| Compound | Space group | Case | Method | Remark | Result | expt. |
|---|---|---|---|---|---|---|
| ordered Hf0.5Zr0.5S2 | P2/m | two-dimensional crystal, 1-layer | r2SCAN | - | calculated VBM–CBM gap 1.43 eV | - |
| matlockite-type bismuth chloride oxide | - | two-dimensional crystal, number of layers: 3 | PBEsol+D3(BJ) | - | electron affinity χ 4.96 eV | - |
| magnesium orthostannate (Mg2SnO4) | Pbam | (010) face, 4.9-Å-thick slab | rigid-ion Morse (force field) | - | surface energy per unit area 1.25 J/m² | - |
| InSbSeTe2 | R3m | two-dimensional crystal, 1-layer | LDA | - | cleavage energy Ecl 0.27 J/m² | - |
| InGaAlAs3 | Imm2 | - | PBE | - | compression modulus 58 GPa | - |
| Cu2LaSi2 | I4/mmm | - | r2SCAN | - | unit cell dimension a 4.154 Å; lattice parameter c 9.869 Å | a = 4.152, c = 9.932 Å (ThCr2Si2 type, powder, 300 K, X-ray diffraction) |
| indium arsenide (InAs) | - | (110) surface slab, approximately 9 Å thick, with P on the outermost As sites | PBEsol | - | VBM depth below vacuum 5.10 eV | - |
| silicon carbide (SiC) | R3m | (11-20) face, 4.6-Å-thick slab | PBEsol | - | ⟨dNN⟩ 1.714 Å; height difference between the highest and lowest nuclei in the film 3.222 Å; shortest interatomic distance 1.378 Å | - |
| δ-Al3Pd2(0001) slab | P-3m1 | 5.2-Å-thick slab | r2SCAN | doubtful: it includes the strain energy of another functional's geometry | surface energy per unit area 1.52 J/m² | - |
| TlSe-type indium monotelluride | - | - | PBE | - | unit cell dimension a 8.593 Å; lattice parameter c 7.202 Å; D_calc 6.056 g/cm3; ⟨dNN⟩ 3.039 Å; average nearest-neighbor distance around In (CN = 4) 3.233 Å | a = 8.437, c = 7.139 Å (TlSe type, tetragonal), density 6.29 g/cm³ (298 K) |
| B4N3As | Pmm2 | Ge incorporated on the B sublattice (next to 4 N), 12.5% Ge-doped | GFN1-xTB (tight binding) | - | density of electronic states g(E) within roughly 0.4 eV on either side of the Fermi level 0.150 states/eV per atom | - |
| antimonselite (antimony triselenide) | - | two-dimensional crystal, number of layers: 2 | rVV10 | - | cleavage energy Ecl 0.50 J/m² | - |
| FeCo2 | Cmcm | (001) surface, 10.2 Å film | vdW-DF-cx | - | density of electronic states g(E) within roughly 0.2 eV on either side of the Fermi level 1.146 states/eV per atom; spin polarization around the Fermi energy -46.58 %; maximum local spin moment 2.698 μB | - |
| silica (SiO2) | I-4 | - | PBE0@PBE | - | calculated VBM–CBM gap 8.21 eV | SiO2 (phase not stated): band gap 9.0 eV (indirect) |
| Sn2CSi | P-4m2 | Ga incorporated on the Sn sublattice, 1 in every 16 substituted | LDA | - | energy of substitution -0.23 eV | - |
| Al2GaSb3(11-20) slab | P3m1 | 8.7-Å-thick slab | MACE-MPA-0+D3(BJ) (machine-learned potential) | - | surface energy per unit area 0.70 J/m² | - |
| Ag2CeYSe4 | C2/m | (100) surface, 12.3 Å film | PBEsol | - | net magnetic moment μ 0.12 μB per atom | - |
| LaSi2TaO8 | I-4m2 | - | PBEsol | - | formation energy from the elements -2.95 eV per atom | - |
| NbTa2N3 | P-6m2 | neutral Nb-on-Ta antisite defect, 24 atoms per supercell, pure elements as reference | SevenNet-0 (machine-learned potential) | - | energy of formation 0.04 eV | - |
| Cu2AgTaSe4 | P-42m | Sn substituting for Ta, 1 in 4 | PBEsol | - | unit cell dimension a 5.643 Å; lattice parameter c 6.034 Å; mean distance between the dopant and its 4 nearest neighbours 2.582 Å; volumetric strain based on volume per atom 0.120 % | - |
| RhRu2 | C2/c | - | LDA | - | shortest interatomic distance 2.613 Å | - |
| ordered Ta0.5Nb0.5C(11-20) slab | P-6m2 | 7.4-Å-thick slab | PBEsol | - | surface energy per unit area 2.53 J/m² | - |
| NbTiCN | P-1 | neutral Ti vacancy, 32 atoms per supercell, pure elements as reference | r2SCAN+D3(BJ)-ATM | doubtful: it includes the strain energy of another functional's geometry | energy of formation 4.51 eV | - |
| hexagonal sodium bismuthide(10-10) slab | P63/mmc | 4.7-Å-thick slab | LAK | doubtful: it includes the strain energy of another functional's geometry | surface energy per unit area 0.45 J/m² | - |
| 9R-zinc sulphide(11-20) slab | - | 3.7-Å-thick slab | HSE06+D3(BJ) | - | calculated VBM–CBM gap 4.28 eV | bulk ZnS (β, F-43m): band gap 3.6 eV (0 K) |
| CaI2 | Pnnm | (001) surface, 9.1 Å film | HSE06@PBE | - | calculated VBM–CBM gap 4.80 eV | bulk CaI2 (P-3m1): band gap 6.0 eV |
| ordered NiPtGe0.5Si1.5 | Pm | - | PBEsol | doubtful: it includes the strain energy of another functional's geometry | mixing energy relative to Ni4GeSi3 and Pt4GeSi3 in the Pm structure 14.48 meV atom⁻¹ | - |
| titanium orthosilicate (TiSiO4) | Cmmm | - | MACE-MPA-0+D3(BJ) (machine-learned potential) | - | volume 9.1 A^3/atom | - |
| PbSrBa2O | P4/mmm | Zr incorporated on the Sr sublattice, 25% Zr doping, +3.6% biaxial strain in the (001) plane | WC | doubtful: the moment doesn't fit the electron count, so bands are partly filled on this k-mesh | total spin moment per cell 0.667 μB; maximum local spin moment 0.404 μB | - |
| Co3Ti3Ge2Si | P3 | - | vdW-DF-cx | doubtful: the average over energy may be far from the value at the Fermi level itself, and can even change the other way | density of electronic states g(E) within roughly 0.4 eV on either side of the Fermi level 0.741 states/eV per atom | - |
| ordered In0.4Ga0.4Al0.2As | Cm | neutral Ga vacancy (site 2 of 2), 30 atoms per supercell, pure elements as reference | PBEsol | doubtful | energy of formation 2.93 eV | - |
| SnAgAu2(11-20) slab | P-6m2 | 6.2-Å-thick slab | PBEsol+D3(BJ) | - | density of electronic states g(E) within roughly 0.2 eV on either side of the Fermi level 0.349 states/eV per atom | - |